HfZrO4 (HZO) (Pc), aluminum–tungsten complex (Al_{Zr}–W_{Hf}), polar orthorhombic phase, Hf and Zr in alternate (001) planes, charge -1, spin 1, about C1 symmetry, nucleus: Zr with 7 O at 2.04 to 2.28 Å, 3.46 Å from the atom with the most spin
functional: DD-PBE0 on HSE06 geometries
remark: hardly checked against measurements for such a metal; the isotropic part is numerically unsure by about 3 MHz; the isotropic part lacks core polarization
a_iso(⁹¹Zr): -6.96 MHz